First-principles data

Compound & System & Functional & Remark & Electron SBH at the interface on the tail side of the polarization vector [eV] & Electron barrier Φ$_{e}$ at the interface with positive bound polarization charge [eV] & Φ$_{p}$ (P pointing away from the interface) [eV] & Schottky barrier for holes Φ$_{Bp}$ (P toward the contact) [eV] \\
\hline
a shorted capacitor of wurtzite ZnO (0001) between NiAl(110) electrodes & 8 cation planes thick, CsCl-type NiAl strained to fit the film, abrupt single-domain model & r²SCAN+rVV10 & the same calculation in HSE06 missed its lab check; carriers spilled into the film in r2SCAN+rVV10, so barriers and fields reflect a pinned band edge, not the interface & -1.05 & 0.05 & 2.24 & 1.13 \\